DFT results

Compound  Symmetry  System  Method  Remark  net magnetization [μ_B/atom]  experiment
NiRhF6  R-3  +2.4% biaxial strain in the (0001) plane  HSE  -  0.38  -
monoclinic RuBr₃  C2/m, No. 12  -  BEEF-vdW  -  0.25  -
Cu2Sb-type MnAlGe  P4/nmm  -  HSE12  -  1.26  saturation moment per atom 0.567 μB (Cu2Sb type, spontaneous moment)
monoclinic NiCu₂Ag  P2/m, No. 10  -  LDA  -  0.00  -
tetragonal Ba₂MnZn₂P₂O₂  I4/mmm, No. 139  -  optB88-vdW  -  0.50  -
orthorhombic GdScO₃  -  +2% uniaxial strain along [100]  HSE  -  1.40  -
AgCo2BO4  I-42m  -  r²SCAN  not the ground state  0.75  -
orthorhombic MnNiO₂  Cmmm, No. 65  on the lattice of MgNiO2  optB88-vdW  -  1.08  -
trigonal CaMoAsO₆  P312, No. 149  -  GGA-PBEsol  -  0.03  -
Rb2VF4  I4/mmm  +0.5% biaxial strain in the (001) plane  HSE  -  0.00  -
Fr2CsCuF6  Fm-3m  on the lattice of Fr2CsAgF6  GGA-PBEsol  -  0.20  -
tetragonal YCo₂P₂  I4/mmm, No. 139  -  HSE12s  -  0.40  -
tetragonal MgTaCo₂  P4/mmm, No. 123  -0.8% biaxial strain in the (001) plane  MS-B86bl  -  0.33  -
VFeCoGa  F-43m  +0.8% biaxial strain in the (001) plane  PBEsol+SOC  -  0.24  -
triclinic ZnCrP₂O₇  P1, No. 1  -  HISS  -  0.36  -
TbGeBi  Cmcm  -  HSE  -  2.02  -
tetragonal CoPt₈  I4/mmm, No. 139  +1.5% biaxial strain in the (001) plane, other dimensions held  HSE  -  0.59  -
CuCrO2  Cmcm  -  AM05+U  -  0.00  -
cubic NbCo₂Ti  Fm3̄m, No. 225  -  optB88-vdW  -  0.65  -
tetragonal TaPdNi₂Ge₂  P4mm, No. 99  -  r²SCAN  -  0.11  -
orthorhombic Mn₅Pt  Cmmm, No. 65  -  AM05  doubtful: the run may have ended in a false, metastable or unconverged electronic or spin state  0.00  -
tetragonal PdNi₈  I4/mmm, No. 139  -  HISS  doubtful: the run may have ended in a false, metastable or unconverged electronic or spin state  0.83  -
rhombohedral MnPtF₆  R3̄, No. 148  +1% uniaxial strain along [11-20]  HSE  -  0.00  -
orthorhombic LaMn₂SbAs  Cmcm, No. 63  -  HISS  -  1.78  -